Simulation summary

crystal & symmetry & case & theory & remark & result \\
\hline
Ni7 Si1 & Fm3̄m & v_Si⁰ defect, 32-atom cell & r2SCAN & - & DOS near E_F (about ±0.4 eV) 0.990 states/eV per atom; DOS spin polarization near E_F -61.50 %; largest local spin magnetic moment μ_spin 0.811 Bohr magnetons \\
NbCoB2 & Pnma & (010) surface, 7.9 Å film & LDA & doubtful: it includes the strain energy of another functional's geometry & E_surf 3.89 J/m^2 \\